Calculated properties

| compound | case | functional | remark | result |
|---|---|---|---|---|
| Cl substituting for Ni at the Σ7 (321)[-111] symmetric tilt grain boundary in CsCl-type NiAl | substituting for Ni 1.2 Å from the boundary plane, one solute atom per 0.92 nm² | r²SCAN | not checked against measurements; the solute relaxes over 1 Å off that site | solute segregation energy, referenced to a substitutional site in bulk NiAl (negative values favour segregation) -1.36 eV |
| Ni-site Cl at the commensurate NiAl(110)/TaN(0001) heterointerface, with TaN in the WC structure type and Ta-terminated | substitutional solute on the Ni sublattice at 0.5 Å from the interfacial plane, 1.51 nm² per solute, 13:20 supercell matching, rotation 16.1°, in-plane strain in TaN of 1.5% and -0.6% | r²SCAN | not checked against measurements; an idealized interface, with no sites tried inside the TaN | solute segregation energy, referenced to a substitutional site in bulk NiAl (negative values favour segregation) -1.10 eV |
| Al substituting for Ni at the coincidence interface of NiAl(110) with O-terminated α-quartz SiO2(0001) | one antisite atom per 1.74 nm², matched at 15:8 surface cells, rotated by 30°, SiO2 strained by 2.9% and 0.8% | RPBE | not checked against measurements; an idealized interface, with no sites tried inside the SiO2; the partner has distorted | E_seg,min (from a substitutional site in bulk NiAl, negative if bound) -2.41 eV |